PET-MAD-S 1.6 (machine-learned potential) run on In4PBiSb2 (space group Amm2) (remark: without LO-TO splitting) finished: highest phonon wavenumber at q = 0 (without LO–TO splitting) = 273 cm-1
GGA-PBEsol run on BSi2As (space group I-42d), at 4.5 GPa (remark: without LO-TO splitting) finished: highest phonon wavenumber at q = 0 (without LO–TO splitting) = 780 cm-1
SevenNet-0 (machine-learned potential) run on InGa2AlAs4 (space group Pmm2), +2.4% biaxial strain in the (100) plane, other dimensions held (remark: without LO-TO splitting) finished: highest phonon wavenumber at q = 0 (without LO–TO splitting) = 310 cm-1
GGA-PBEsol run on ScCuS2 (space group R-3m) (remark: without LO-TO splitting) finished: highest phonon wavenumber at q = 0 (without LO–TO splitting) = 445 cm-1
GGA-PBEsol run on WZn2Ga (space group P4/mmm) (remark: without LO-TO splitting) finished: highest phonon wavenumber at q = 0 (without LO–TO splitting) = 232 cm-1
r²SCAN run on BaHfN2O8 (space group C2/m) (remark: without LO-TO splitting) finished: highest phonon wavenumber at q = 0 (without LO–TO splitting) = 1083 cm-1
PET-MAD-S 1.6 (machine-learned potential) run on Ca2Cu3Si (space group R-3m) (remark: without LO-TO splitting) finished: highest phonon wavenumber at q = 0 (without LO–TO splitting) = 269 cm-1
HSE run on BaFeRhP2 (space group I-4m2), -0.5% uniaxial strain along [001] (remark: without LO-TO splitting) finished: highest phonon wavenumber at q = 0 (without LO–TO splitting) = 413 cm-1